## cubic SrF2 (Fm-3m), (111) surface, 16.6 Å film
r2SCAN meta-GGA results
remark: doubtful: it includes the strain energy of another functional's geometry
surface energy: 0.4 J/m²
lab value: surface energy 0.356 J/m² (single crystal, (111) face, cleavage)

## Nb2WMo2 (C2/m, no. 12), (110) surface, 8.5 Å film
DFT (PBEsol) results
surface energy: 3.2 J/m²

## Ti (Fm-3m), (110) surface, 5.7 Å film
r2SCAN meta-GGA results
remark: doubtful: it includes the strain energy of another functional's geometry
surface energy: 2.0 J/m²
lab value: Ti (phase not stated): mean surface energy 1.7 J/m² (high temperature, printed temperature unit doubtful)

## MgScGaO4 (R3m, no. 160), (11-20) surface, 8.2 Å film
MACE-MPA-0 (machine-learned potential) results
surface energy: 1.1 J/m²

## ScInN2 (C2/m), (010) surface, 4.8 Å film
r2SCAN meta-GGA results
surface energy: 2.5 J/m²

## NiSi2 (Fm-3m), (110) surface, 5.7 Å film
r2SCAN meta-GGA results
remark: doubtful: it includes the strain energy of another functional's geometry
surface energy: 1.4 J/m²

## ordered In0.5Al0.5P0.5Sb0.5 (R3m, no. 160), (11-20) surface, 8.4 Å film
RPBE results
remark: doubtful: it includes the strain energy of another functional's geometry
surface energy: 0.2 J/m²

## Sr2Ag2AsPb (P-6m2), (11-20) surface, 4.7 Å film
PBE+D3(BJ) results
surface energy: 0.9 J/m²

## cubic ZrOS, (001) surface, 5.7 Å film
SevenNet-0+D3(BJ) (machine-learned potential) results
surface energy: 1.6 J/m²

## ordered Hf0.5Zr0.5O2 (I4_1/a, no. 88), (110) surface, 3.6 Å film
DFT (PBE) results
remark: doubtful: it includes the strain energy of another functional's geometry
surface energy: 0.9 J/m²

## HfZrWN3 (Imm2, no. 44), (010) surface, 8.9 Å film
DFT-LDA results
remark: doubtful: it includes the strain energy of another functional's geometry
surface energy: 1.9 J/m²

## wolframite NiWO4, (001) surface, 9.7 Å film
PBE+U results
remark: doubtful: it includes the strain energy of another functional's geometry
surface energy: 1.2 J/m²

## ordered Zr0.2Ti0.8N (Immm, no. 71), (001) surface, 22.8 Å film
DFT (PBEsol) results
surface energy: 2.9 J/m²

## WMo3C4 (Imm2), (100) surface, 5.8 Å film
PET-MAD-S 1.6 (machine-learned potential) results
surface energy: 3.5 J/m²

## ordered Ge0.5SiSn0.5C (P3m1, no. 156), (11-20) surface, 6.9 Å film
DFT (PBE) results
remark: doubtful: it includes the strain energy of another functional's geometry
surface energy: 0.9 J/m²

## zircon (ZrSiO4), (110) surface, 4.6 Å film
rigid-ion Morse (force field) results
surface energy: 2.2 J/m²